Calculated properties

a Ga vacancy near the interface of Al2O3 on As-terminated In0.5Ga0.5As(001), 8.4 Å into the In0.5Ga0.5As from interface 2, the lower As-terminated (001) face of In0.5Ga0.5As against Al2O3, at a site bonded to 4 As by HSE06 (remark: one site in one model; this method missed its lab check) => isotropic As-75 hyperfine coupling of the atom with the most spin (charge state -2) 388.0 MHz